Computed values

crystal	method	ΔE$_{v}$ (RbF relative to La$_{4}$Ti$_{3}$O$_{12}$) [eV]	ΔE$_{c}$ (RbF relative to La$_{4}$Ti$_{3}$O$_{12}$) [eV]
RbF(100) [Fm-3m]/La$_{4}$Ti$_{3}$O$_{12}$(10-14) [R-3] heterojunction	r2SCAN+rVV10 with HSE06 band edges	-3.30	-0.0528